Calculated properties

PoO2 (space group Fm-3m), (100) surface | r2SCAN+rVV10 (remark: perhaps lowered by a distortion) | surface formation energy 0.91 J/m^2
monoclinic Na2MgGeO4(101) surface (space group No. 7) | DFT (r2SCAN) | surface formation energy 0.98 J/m^2
KSrCaNF2 (space group P21/m), (101) surface | DFT (r2SCAN) | surface formation energy 0.45 J/m^2
monoclinic SrLaPrCo2ThO8(112) surface (space group No. 8) | DFT (r2SCAN) | surface formation energy 0.95 J/m^2
hexagonal TiV2ZnC2(0001) surface (space group No. 187) | DFT (r2SCAN) | surface formation energy 1.78 J/m^2
monoclinic GeSb7(100) surface (space group No. 6) | DFT (r2SCAN) | surface formation energy 0.31 J/m^2
triclinic Ti15Sn4OsO40(001) surface (space group No. 2) | DFT (r2SCAN) | surface formation energy 1.30 J/m^2
TlMg3Zn8Te12 (space group P1), (001) surface | DFT (r2SCAN) | surface formation energy 0.29 J/m^2
monoclinic Ag5In5Sn2(SO4)12(001) surface (space group No. 10) | DFT (r2SCAN) | surface formation energy 0.28 J/m^2
tetragonal AgCd2AlO4(101) surface (space group No. 121) | DFT (r2SCAN) (remark: may be polar) | surface formation energy 1.18 J/m^2
monoclinic Ge11RuSi12O48(111) surface (space group No. 5), alternate slab termination | DFT (r2SCAN) (remark: may be polar) | surface formation energy 0.96 J/m^2
Ba2Cu3Ag14 (space group R-3m), (01-11) surface | DFT (r2SCAN) | surface formation energy 0.87 J/m^2
rhombohedral Hf2TiSn2C2(0001) surface (space group No. 166) | DFT (r2SCAN) | surface formation energy 0.48 J/m^2
rhombohedral Ba4Zn4Ge19(0001) surface (space group No. 161) | DFT (r2SCAN) (remark: may be polar) | surface formation energy 0.75 J/m^2
As2S3 (space group I213), (110) surface | r2SCAN+rVV10 (remark: may be polar) | surface formation energy 0.24 J/m^2
Zr6GeSi (space group P-4), (201) surface | DFT (r2SCAN) | surface formation energy 1.96 J/m^2
tetragonal MnGa2O4(110) surface (space group No. 91) | r2SCAN+U | surface formation energy 1.21 J/m^2
rhombohedral YCu8(0001) surface (space group No. 166) | DFT (r2SCAN) | surface formation energy 1.32 J/m^2
tetragonal Sr2BeSb2(100) surface (space group No. 122) | r2SCAN+rVV10 (remark: may be polar) | surface formation energy 0.90 J/m^2
monoclinic Sc2Zr3CoNi4Sn5(11-2) surface (space group No. 5) | DFT (r2SCAN) | surface formation energy 1.65 J/m^2
tetragonal Li4RhH4(120) surface (space group No. 87) | DFT (r2SCAN) | surface formation energy 0.73 J/m^2
Zn3Mo2O9 (space group P21/m), (010) surface | DFT (r2SCAN) | surface formation energy 0.50 J/m^2
hexagonal Ni5ZnGe3(10-12) surface (space group No. 193), spin-restricted | DFT (r2SCAN) | surface formation energy 1.19 J/m^2
monoclinic Sr3AlN3(110) surface (space group No. 14) | r2SCAN+rVV10 (remark: may be polar) | surface formation energy 1.02 J/m^2